| Crystal | Symmetry | Method | Energy relative to the Fddd structure [meV/atom] |
|---|---|---|---|
| Nb-Sn compound NbSn2 | I4/mcm, #140 | PET-MAD-S 1.6 (machine-learned potential) | 53.66 |